First-principles data

1. Sb3GaSe2S2Te2, 2D sheet: BLYP (remark: doubtful: it includes the strain energy of another functional's geometry) energy of mixing from Sb3GaSe4Te2 and Sb3GaS4Te2 as such sheets 11.52 meV/atom